MgZn5Se6 [P3m1] by DFT (PBEsol) -> lowest optical phonon at the zone centre (negative if imaginary) 28.30 cm⁻¹, mean electronic relative permittivity 6.895, long-wavelength refractive index (mean over directions) 2.626
Be4Si3CN8 [#5] by DFT (r2SCAN) -> lowest optical phonon at the zone centre (negative if imaginary) 202.7 cm⁻¹, mean electronic relative permittivity 4.299, long-wavelength refractive index (mean over directions) 2.073
CoV2 [#140] by hybrid DFT (HSE06) -> lowest optical phonon at the zone centre (negative if imaginary) 145.5 cm⁻¹
CsIF6 [#148] by DFT (PBEsol) (remark: doubtful: two programs disagree under PBEsol) -> lowest optical phonon at the zone centre (negative if imaginary) 31.78 cm⁻¹
Sn4SSeTe2 [R-3m] by DFT (PBEsol) -> lowest optical phonon at the zone centre (negative if imaginary) 18.87 cm⁻¹
Zr2PdSb3 [P-4m2] by DFT (r2SCAN) -> lowest optical phonon at the zone centre (negative if imaginary) 60.68 cm⁻¹
Ga4CdP4Se [#160], uniaxial strain ∥ [0001]: +1%, transverse dimensions constant by DFT (PBEsol) -> lowest optical phonon at the zone centre (negative if imaginary) 36.45 cm⁻¹
VYN2 [#194], at the lattice parameters of YNbN2 by DFT (PBEsol) -> lowest optical phonon at the zone centre (negative if imaginary) 82.90 cm⁻¹
Na3IF2 [#164] by DFT-LDA -> lowest optical phonon at the zone centre (negative if imaginary) 76.53 cm⁻¹
CrAs2 [#12] by DFT (PBEsol) -> lowest optical phonon at the zone centre (negative if imaginary) 137.3 cm⁻¹
Au4Cr [I4/m] by DFT (r2SCAN) (remark: not the ground state) -> lowest optical phonon at the zone centre (negative if imaginary) 65.13 cm⁻¹
Zn2Pt2Ge [#164] by DFT (PBEsol) -> lowest optical phonon at the zone centre (negative if imaginary) 100.1 cm⁻¹, resistivity from phonons at 300 K (in the basal plane) 14.12 μΩ cm, resistivity from phonons at 300 K (along c) 31.26 μΩ cm, electron-phonon coupling constant λ 0.537, electrons' mean free path at 300 K 6.537 nm
ReB2 [#194] by HISS -> lowest optical phonon at the zone centre (negative if imaginary) 38.48 cm⁻¹
InGa2As2Sb [P3m1] by DFT (r2SCAN) -> lowest optical phonon at the zone centre (negative if imaginary) 36.66 cm⁻¹, mean lattice thermal conductivity at 300 K 10.81 W/(m K), lattice thermal conductivity across the c axis at 300 K 12.10 W/(m K), lattice thermal conductivity along the c axis at 300 K 8.239 W/(m K), mean lattice thermal conductivity at 300 K with a single isotope of each element 10.92 W/(m K)
Cu3Ir2Pt [#187], (0001) in-plane biaxial strain of +2.25% by MACE-MPA-0 (machine-learned potential) -> lowest optical phonon at the zone centre (negative if imaginary) 44.69 cm⁻¹
NiAs-type MgTe [P63/mmc] by r2SCAN+D3(BJ)-ATM -> lowest optical phonon at the zone centre (negative if imaginary) 95.44 cm⁻¹, mean electronic relative permittivity 7.597, long-wavelength refractive index (mean over directions) 2.756, birefringence (extraordinary less ordinary index) 0.013